Simulation summary

Task: estimate the LC-ωPBE-D3(BJ)/SMD//B3LYP-D4 result for aqueous etching of the Si-Si bond of an edge SiHF-Si on a ten-atom silicon cage capped with H (a cluster model of a (100) silicon face) by neutral HF with H3O⁺ (3 more waters included explicitly, 1 mol dm⁻³ etchant with its components already associated, proceeds associatively) (remark: this method missed its lab check; B3LYP-D4 and ωB97M-V disagree, so the saddle may be misplaced).
Answer: Gibbs energy barrier at 25 °C (largest rise from the reactants or any minimum reached first) 118.9 kJ/mol and log10 of the Eyring rate per bond in s⁻¹ (25 °C, 1 mol/L of preassociated etchant) -8.0

Q: What does ωB97M-V/SMD//B3LYP-D4 give for the aqueous cleavage of the Si-O bond of Si(NH2)2(OH)-OSiH3 (a cluster model of silicon oxynitride) by HF with H3PO4 (3 further explicit waters, etchant at 1 mol/L, its parts already together, an alternative to the lowest path found, associative path) (remark: this method missed its lab check)?
A: The Gibbs energy barrier at 25 °C (largest rise from the reactants or any minimum reached first) is 62.1 kJ/mol.

Q: What does PBE0-D3(BJ)/SMD//B3LYP-D4 give for the aqueous cleavage of the Si-Si bond of SiH(SiH3)2-SiH3 (a cluster model of silicon) by HF (2 further explicit waters, etchant at 1 mol/L, direct path with no adduct) (remark: this method missed its lab check)?
A: The Gibbs energy barrier at 25 °C (largest rise from the reactants or any minimum reached first) is 137.8 kJ/mol and the log10 of the Eyring rate per bond in s⁻¹ (25 °C, 1 mol/L of etchant) is -11.3.

Task: estimate the PBE0-D3(BJ)/SMD//B3LYP-D4 result for the aqueous cleavage of the Si-N bond of Si(NH2)(OH)2-NHSiH3 (a cluster model of silicon nitride) by F⁻ with NH4⁺ (3 further explicit waters, etchant at 1 mol/L, its parts already together, an alternative to the lowest path found, associative path) (remark: this method missed its lab check; ωB97M-V's Si-N barriers are far below those from measured etch rates).
Answer: Gibbs energy barrier at 25 °C (largest rise from the reactants or any minimum reached first) 65.4 kJ/mol